DFT results

r²SCAN run on Eu2TlIn3 intermetallic [P3m1] finished: states at the Fermi level = 0.16 per eV per atom
r²SCAN run on rubidium plutonium tungsten oxide RbPuWO6 [Imma] finished: computed band gap = 1.1 eV